A surface Ru atom (bonded to H, 6 Al and 4 Ru; 0.1 Å above the adsorbate-free surface's top heavy atom) beside reacted SiH2(NMe2)2 (split into C4H12N2Si (on Al and Ru) and 2 × H (on Ru)) on bare RuAl(110) (coverage 1.00 per nm²) was studied in r2SCAN ΔSCF on r2SCAN+rVV10 geometries (remark: its lab check passed, but had no case like this; other products may be lower), where its Ru 3d5/2 core-level shift with respect to the substrate line equals -0.07 eV, its initial-state contribution to the substrate-referenced ruthenium 3d5/2 binding-energy shift equals 0.06 eV and its core-hole screening contribution to the Ru 3d5/2 BE shift relative to the substrate signal equals -0.13 eV.